First-principles data

L12 MnPd3 (space group Pm-3m), (111) surface | r²SCAN | work function Φ 4.74 eV
La5Pb3 (space group P63/mcm), (10-12) surface | r2SCAN+rVV10 | work function Φ 3.23 eV